Simulation summary

Within ωB97M-V//ωB97X-D3(BJ), gaseous WF3Cl2 (name: dichlorotrifluorotungsten) is found to have a ΔE for cation relaxation from the neutral equilibrium structure of -0.52 eV and an anion energy change on optimisation from the neutral molecule's geometry of -0.77 eV. Within ωB97M-V//ωB97X-D3(BJ), gaseous TiF3(NH3) (name: amminetrifluorotitanium) is found to have a ΔE for cation relaxation from the neutral equilibrium structure of -0.73 eV. gaseous BH(NEt2) (name: (diethylamido)hydridoboron) was studied in ωB97M-V//ωB97X-D3(BJ), where its ΔE for cation relaxation from the neutral equilibrium structure equals -1.32 eV. gaseous PO(OH)2 (name: dihydroxooxophosphorus) was studied in ωB97M-V//ωB97X-D3(BJ), where its ΔE for cation relaxation from the neutral equilibrium structure equals -1.49 eV and its anion energy change on optimisation from the neutral molecule's geometry equals -1.03 eV. gaseous SnCl4(NH3) (name: amminetetrachlorotin) was studied in ωB97M-V//ωB97X-D3(BJ), where its ΔE for cation relaxation from the neutral equilibrium structure equals -1.03 eV and its anion energy change on optimisation from the neutral molecule's geometry equals -1.24 eV. gaseous SnH2(NCMe) (name: (acetonitrile)dihydridotin) was studied in ωB97M-V//ωB97X-D3(BJ), where its ΔE for cation relaxation from the neutral equilibrium structure equals -0.51 eV. gaseous AlH2(SMe) (name: dihydrido(methanethiolato)aluminium) was studied in ωB97M-V//ωB97X-D3(BJ), where its ΔE for cation relaxation from the neutral equilibrium structure equals -0.39 eV. Within ωB97M-V//ωB97X-D3(BJ), gaseous HfCl3 (name: hafnium trichloride) is found to have a ΔE for cation relaxation from the neutral equilibrium structure of -0.24 eV and an anion energy change on optimisation from the neutral molecule's geometry of -0.03 eV. Within ωB97M-V//ωB97X-D3(BJ), gaseous Mo(CO)5(PF3) (name: pentacarbonyl(trifluorophosphine)molybdenum) is found to have a ΔE for cation relaxation from the neutral equilibrium structure of -0.40 eV and an anion energy change on optimisation from the neutral molecule's geometry of -0.40 eV. Within ωB97M-V//ωB97X-D3(BJ), gaseous BCl2(OEt) (name: dichloro(ethoxy)borane) is found to have a ΔE for cation relaxation from the neutral equilibrium structure of -0.60 eV. Within ωB97M-V//ωB97X-D3(BJ), gaseous BH(OtBu) (name: (tert-butoxo)hydridoboron) is found to have a ΔE for cation relaxation from the neutral equilibrium structure of -1.71 eV. gaseous [AlBr3]2 (name: aluminium tribromide dimer) was studied in ωB97M-V//ωB97X-D3(BJ), where its ΔE for cation relaxation from the neutral equilibrium structure equals -1.19 eV and its anion energy change on relaxation from the neutral geometry (with rearrangement) equals -1.53 eV. gaseous W(CO)3(N2) (name: tricarbonyl(dinitrogen)tungsten) was studied in ωB97M-V//ωB97X-D3(BJ), where its ΔE for cation relaxation from the neutral equilibrium structure equals -0.20 eV and its anion energy change on optimisation from the neutral molecule's geometry equals -0.09 eV. Within ωB97M-V//ωB97X-D3(BJ), gaseous WCl5(NHMe) (name: pentachloro(methylamido)tungsten) (remark: the ion is at best metastable) is found to have a ΔE for cation relaxation from the neutral equilibrium structure of -1.03 eV. Within ωB97M-V//ωB97X-D3(BJ), gaseous MnCl(CO)5 (name: pentacarbonylchloromanganese) (remark: a ground state's spin is unsure) is found to have a ΔE for cation relaxation from the neutral equilibrium structure of -0.47 eV. Within ωB97M-V//ωB97X-D3(BJ), gaseous MoCl3(OMe) (name: trichloro(methoxo)molybdenum) is found to have a ΔE for cation relaxation from the neutral equilibrium structure of -0.40 eV and an anion energy change on optimisation from the neutral molecule's geometry of -0.98 eV. gaseous RhMeCl (name: chloro(methyl)rhodium) was studied in ωB97M-V//ωB97X-D3(BJ), where its ΔE for cation relaxation from the neutral equilibrium structure equals -0.13 eV and its anion energy change on optimisation from the neutral molecule's geometry equals -0.49 eV. Within ωB97M-V//ωB97X-D3(BJ), gaseous Si(OMe)2(OtBu) (name: (tert-butoxo)dimethoxosilicon) is found to have a ΔE for cation relaxation from the neutral equilibrium structure of -1.61 eV and an anion energy change on optimisation from the neutral molecule's geometry of -0.95 eV. gaseous RuCpMe (name: (cyclopentadienyl)(methyl)ruthenium) was studied in ωB97M-V//ωB97X-D3(BJ), where its ΔE for cation relaxation from the neutral equilibrium structure equals -0.30 eV. Within ωB97M-V//ωB97X-D3(BJ), gaseous CF3CN (name: trifluoroacetonitrile) is found to have a ΔE for cation relaxation from the neutral equilibrium structure of -0.42 eV. Within ωB97M-V//ωB97X-D3(BJ), gaseous SiCpMe3 (name: (cyclopentadienyl)trimethylsilane) is found to have a ΔE for cation relaxation from the neutral equilibrium structure of -0.37 eV. gaseous Co(acac)3 (name: tris(acetylacetonato)cobalt) was studied in ωB97M-V//ωB97X-D3(BJ), where its ΔE for cation relaxation from the neutral equilibrium structure equals -0.40 eV and its anion energy change on optimisation from the neutral molecule's geometry equals -1.52 eV. Within ωB97M-V//ωB97X-D3(BJ), gaseous SnH2(NMe2) (name: (dimethylamido)dihydridotin) (remark: spin-contaminated) is found to have a ΔE for cation relaxation from the neutral equilibrium structure of -0.78 eV. Within ωB97M-V//ωB97X-D3(BJ), gaseous Hf(iPr)Cl3 (name: trichloro(isopropyl)hafnium) is found to have a ΔE for cation relaxation from the neutral equilibrium structure of -0.78 eV and an anion energy change on optimisation from the neutral molecule's geometry of -0.61 eV. gaseous ZrCl4(NMe3) (name: tetrachloro(trimethylamine)zirconium) was studied in ωB97M-V//ωB97X-D3(BJ), where its cation ΔE$_{relax}$ (neutral geometry → loosely bound fragments) equals -2.05 eV and its anion energy change on optimisation from the neutral molecule's geometry equals -0.45 eV. gaseous ZrCp2Cl (name: chlorobis(cyclopentadienyl)zirconium) was studied in ωB97M-V//ωB97X-D3(BJ), where its ΔE for cation relaxation from the neutral equilibrium structure equals -0.03 eV. Within ωB97M-V//ωB97X-D3(BJ), gaseous RuH(CO)4 (name: tetracarbonylhydridoruthenium) is found to have a ΔE for cation relaxation from the neutral equilibrium structure of -0.97 eV and an anion energy change on optimisation from the neutral molecule's geometry of -0.55 eV. gaseous CF3SH (name: trifluoromethanethiol) was studied in ωB97M-V//ωB97X-D3(BJ), where its ΔE for cation relaxation from the neutral equilibrium structure equals -0.28 eV. Within ωB97M-V//ωB97X-D3(BJ), gaseous Cr(PF3)2 (name: bis(trifluorophosphine)chromium) is found to have a ΔE for cation relaxation from the neutral equilibrium structure of -1.26 eV and an anion energy change on optimisation from the neutral molecule's geometry of -0.17 eV. Within ωB97M-V//ωB97X-D3(BJ), gaseous AlMe(O2CH) (name: (formato)(methyl)aluminium) is found to have a ΔE for cation relaxation from the neutral equilibrium structure of -1.07 eV and an anion energy change on relaxation from the neutral geometry (with rearrangement) of -0.54 eV. gaseous Sc(OMe) (name: methoxoscandium) was studied in ωB97M-V//ωB97X-D3(BJ) (remark: not a one-electron transition, so may not be a spectrum's first strong band), where its ΔE for cation relaxation from the neutral equilibrium structure equals -0.01 eV. gaseous GaMe(CF3) (name: methyl(trifluoromethyl)gallium) was studied in ωB97M-V//ωB97X-D3(BJ), where its ΔE for cation relaxation from the neutral equilibrium structure equals -1.20 eV and its anion energy change on optimisation from the neutral molecule's geometry equals -0.50 eV.